HSE06 predicts that AgCu3Pt2 [P3m1, No. 156] (remark: doubtful: it includes the strain energy of another functional's geometry) has a formation energy per atom of -0.12 eV/atom.
BEEF-vdW predicts that CsRhS2 [Immm, No. 71] (remark: doubtful: it includes the strain energy of another functional's geometry) has a formation energy per atom of -0.73 eV/atom.
SevenNet-l3i5 (machine-learned potential) gives Au2AgPd3In2 [C222, No. 21] a formation energy per atom of -0.35 eV/atom.
LDA predicts that Ti6TaMoGe4 [C2/m, No. 12] (remark: doubtful: it includes the strain energy of another functional's geometry) has a formation energy per atom of -0.55 eV/atom.
HSE06 predicts that Ni3Au2Bi [P-6m2, No. 187] has a formation energy per atom of 0.16 eV/atom.
mBEEF gives HgHf2Ti [P4/mmm] a formation energy per atom of -0.11 eV/atom.
r2SCAN gives Ru2HfGe2 [I4/mmm, No. 139] a formation energy per atom of -0.41 eV/atom.
HSE06+D3(BJ) predicts that WSeTe [Pm] has a formation energy per atom of -0.36 eV/atom.
LAK gives SrP [P-6m2, No. 187] (remark: doubtful: it includes the strain energy of another functional's geometry) a formation energy per atom of -1.16 eV/atom.
PBEsol gives ZrPd2Zn [P6_3/mmc, No. 194] a formation energy per atom of -0.66 eV/atom.
r2SCAN+rVV10 predicts that Au2HgGeS2Te2 [Fmm2, No. 42] (remark: doubtful: it includes the strain energy of another functional's geometry) has a formation energy per atom of -0.07 eV/atom.
PET-OMAD-S (machine-learned potential) gives Nb3Mo3Al2 [R32, No. 155] a formation energy per atom of -0.22 eV/atom.